DFT results

[SevenNet-0 (machine-learned potential)] ordered ZnS0.2Se0.4Te0.4(11-20) in R3m, rhombohedral, t_film = 8.3 Å: surface energy = 0.22 J/m2
[non-SCC DFTB (tight binding)] Si5C3 in Cm, (010) surface, 8.0 Å film (remark: doubtful: the cells may differ in a second way, such as a distortion that only some of them made, so their differences needn't come from the stated change): surface energy = 1.07 J/m2